DFT results

Crystal; Method; Remark; n-type SBH [eV]; p-type SBH [eV]
trigonal Ag2F(01-11) contact to trigonal CaMg2Sb2(0001); r2SCAN+rVV10 with HSE06 band edges; this method failed a lab check: a barrier's change between two metals on one substrate; 1.08; 0.09